Computed values

MgCd2O3(10-10) (space group #164), 5.6 Å slab
functional: PBE
⟨dNN⟩: 2.077 Å
film thickness measured between the outermost atomic centers: 4.915 Å
shortest interatomic distance d_min: 1.979 Å

Sr2PdO3(010) (space group #71), 6.0 Å slab
functional: r2SCAN
⟨dNN⟩: 2.186 Å
film thickness measured between the outermost atomic centers: 4.122 Å
shortest interatomic distance d_min: 2.028 Å

TiTaSi2(11-20) (space group #187), 5.8 Å slab
functional: PBEsol
⟨dNN⟩: 2.524 Å
film thickness measured between the outermost atomic centers: 4.420 Å
shortest interatomic distance d_min: 2.503 Å

TaSiAs (space group P4/nmm), (100) surface, 3.5 Å film
functional: PBEsol
⟨dNN⟩: 2.467 Å
film thickness measured between the outermost atomic centers: 3.161 Å
shortest interatomic distance d_min: 2.341 Å

ScAu2(100) (space group #139), 7.0 Å slab
functional: PBEsol
⟨dNN⟩: 2.754 Å
film thickness measured between the outermost atomic centers: 5.140 Å
shortest interatomic distance d_min: 2.739 Å

wurtzite CdS (space group P63mc), (10-10) surface, 14.3 Å film
functional: PBEsol
⟨dNN⟩: 2.484 Å
film thickness measured between the outermost atomic centers: 12.33 Å
shortest interatomic distance d_min: 2.405 Å

SrTiNi2Sb2(11-20) (space group #160), 4.3 Å slab
functional: PBE
⟨dNN⟩: 2.456 Å
film thickness measured between the outermost atomic centers: 2.814 Å
shortest interatomic distance d_min: 2.234 Å

NaBiCl4 (space group #12), freestanding sheet, 2 ML
functional: PBE+D3(BJ)
⟨dNN⟩: 2.728 Å
thickness t measured between outermost atomic centres: 8.948 Å
average spacing between neighboring layers: 5.783 Å

MnSiSb2(11-20) (space group #156), 4.0 Å slab
functional: PBEsol
⟨dNN⟩: 2.548 Å
film thickness measured between the outermost atomic centers: 3.047 Å
shortest interatomic distance d_min: 2.504 Å

InAl2As3(11-20) (space group #156), 8.2 Å slab
functional: PBEsol
⟨dNN⟩: 2.471 Å
film thickness measured between the outermost atomic centers: 7.079 Å
shortest interatomic distance d_min: 2.430 Å

Sn3Ge(001) (space group #15), 4.0 Å slab
functional: PBEsol
⟨dNN⟩: 2.821 Å
film thickness measured between the outermost atomic centers: 2.613 Å
shortest interatomic distance d_min: 2.759 Å

FeCo, (110) film, about 8 Å thick, with Mo for the outermost Co
functional: PBEsol
⟨dNN⟩: 2.429 Å
thickness t measured between outermost atomic centres: 6.305 Å
separation between a replacement atom and the closest atom in the rest of the thin film: 2.433 Å